DFT results

According to r2SCAN meta-GGA, rock-salt sodium bromide in #225 (at 4.5 GPa) has an average electron effective mass of 0.31 m_0.